α-Al2O3 (space group R-3c), Rh on Al's site, charge +2, spin 1, about C1 symmetry, nucleus: O with 3 Al at 1.88 to 2.03 Å and 1 Rh at 1.94 Å, 1.94 Å from the atom with the most spin | HSE | smallest-magnitude principal value of the ¹⁷O hyperfine tensor 2.25 MHz | ¹⁷O A-tensor eigenvalue of intermediate magnitude 4.31 MHz | oxygen-17 hyperfine interaction tensor eigenvalue farthest from zero -18.8 MHz | core-polarisation term of the isotropic ¹⁷O HFCC 4.99 MHz
baddeleyite (ZrO₂), defect pair of a N atom occupying an O lattice site and an Y atom occupying a Zr lattice site, charge -1, spin 1/2, on the O site with 4 Zr at a mean 2.21 Å, about C1 symmetry, nucleus: O with 4 Zr at 2.14 to 2.34 Å, 2.62 Å from the atom with the most spin | HSE (remark: this charge is never the stable one) | smallest-magnitude principal value of the ¹⁷O hyperfine tensor -7.19 MHz | ¹⁷O A-tensor eigenvalue of intermediate magnitude -7.28 MHz | oxygen-17 hyperfine interaction tensor eigenvalue farthest from zero -22.9 MHz | core-polarisation term of the isotropic ¹⁷O HFCC 4.02 MHz
monoclinic HfO₂ (space group P2₁/c), defect pair of a Sn atom occupying a Hf lattice site and a Ti atom occupying a Hf lattice site, charge +1, spin 1/2, about C1 symmetry, nucleus: O with 3 Hf at 2.03 to 2.15 Å, 2.72 Å from the atom with the most spin | HSE | smallest-magnitude principal value of the ¹⁷O hyperfine tensor -0.08 MHz | ¹⁷O A-tensor eigenvalue of intermediate magnitude 0.11 MHz | oxygen-17 hyperfine interaction tensor eigenvalue farthest from zero -20.7 MHz | core-polarisation term of the isotropic ¹⁷O HFCC 5.70 MHz
α-quartz SiO₂, defect pair of a Hf atom occupying a Si lattice site and Cu at an interstitial site, charge +2, spin 1/2, about C1 symmetry, nucleus: O with 1 Si at 1.65 Å, 1 Hf at 2.00 Å and 1 Cu at 2.08 Å, 2.08 Å from the atom with the most spin | HSE | smallest-magnitude principal value of the ¹⁷O hyperfine tensor -22.8 MHz | ¹⁷O A-tensor eigenvalue of intermediate magnitude -22.9 MHz | oxygen-17 hyperfine interaction tensor eigenvalue farthest from zero -54.1 MHz | core-polarisation term of the isotropic ¹⁷O HFCC 7.76 MHz
rock-salt MgO, defect pair of a Sc atom occupying a Mg lattice site and a Ti atom occupying a Mg lattice site, charge 0, spin 3/2, about C2v symmetry, nucleus: O with 5 Mg at 2.03 to 2.11 Å and 1 Ti at 2.21 Å, 2.21 Å from the atom with the most spin, mean of 2 alike | HSE | smallest-magnitude principal value of the ¹⁷O hyperfine tensor -0.70 MHz | ¹⁷O A-tensor eigenvalue of intermediate magnitude -0.80 MHz | oxygen-17 hyperfine interaction tensor eigenvalue farthest from zero 2.76 MHz | core-polarisation term of the isotropic ¹⁷O HFCC 0.97 MHz
ZrHfO₄ (space group Pc), defect pair of a Ga atom occupying a Hf lattice site and a Ta atom occupying a Hf lattice site, polar orthorhombic phase, Hf and Zr in alternate (001) planes, charge -1, spin 1/2, about C1 symmetry, nucleus: O with 1 Ga at 2.06 Å, 2 Zr at 2.16 to 2.29 Å and 1 Ta at 2.25 Å, 2.25 Å from the atom with the most spin | HSE | smallest-magnitude principal value of the ¹⁷O hyperfine tensor 3.05 MHz | ¹⁷O A-tensor eigenvalue of intermediate magnitude 4.60 MHz | oxygen-17 hyperfine interaction tensor eigenvalue farthest from zero -7.83 MHz | core-polarisation term of the isotropic ¹⁷O HFCC 1.86 MHz
beta-Ga2O3 (space group C2/m), F on O's site next to Mg on Ga's site, charge +1, spin 1/2, on the O site with 3 Ga at a mean 1.91 Å and the Ga site with 6 O at a mean 2.00 Å, about C1 symmetry, nucleus: O with 2 Ga at 1.92 to 2.11 Å and 1 Mg at 2.13 Å, with the most spin | HSE | smallest-magnitude principal value of the ¹⁷O hyperfine tensor 75.3 MHz | ¹⁷O A-tensor eigenvalue of intermediate magnitude 77.5 MHz | oxygen-17 hyperfine interaction tensor eigenvalue farthest from zero -311 MHz | core-polarisation term of the isotropic ¹⁷O HFCC 110 MHz